Calculated properties

## amorphous Al2O3, Cd on Al's site
HSE06 hybrid DFT results
remark: this method missed its lab check; a learned potential made the glass
standard deviation over sites of the vertical level above valence band (charge 0 to -1): 0.38 eV

## amorphous Si3N4, interstitial Ag
HSE06 hybrid DFT results
remark: this method missed its lab check in oxides; a learned potential made the glass
standard deviation over sites of the vertical level above valence band (charge 0 to +1): 0.65 eV
standard deviation over sites of the vertical level above valence band (charge 0 to -1): 0.42 eV